Computed values

r2SCAN+rVV10 predicts that a CaSb2O4(100) slab (C2/m, #12) (outermost layer Sb, subsurface SbO2) has an E_surf of 0.16 J/m2.